- ZrTe2 (zirconium telluride) [P6_3mc, no. 186]: rev-vdW-DF2 average volume per atom 30.6 Å³ per atom
- HfPd [P4/nmm], +3% biaxial strain in the (110) plane: r²SCAN a 3.419 Å, c-axis lattice parameter 6.467 Å, crystallographic density Dx 12.53 g/cm^3, mean distance to the closest neighbouring atom 2.720 Å, shortest Hf–neighbor distance in the first coordination shell 2.720 Å, longest Hf–X distance (X = first-shell neighbor) 3.419 Å
- Mg2ScN (magnesium scandium nitride) [R-3m, no. 166]: HSE06 E_form -0.30 eV per atom
- C48H20Cl4 [P-1, no. 2], at 4 gigapascals: PET-MAD-S 1.6+D3(BJ) (machine-learned potential) (remark: without LO-TO splitting) highest phonon wavenumber at q = 0 (without LO–TO splitting) 3312 cm-1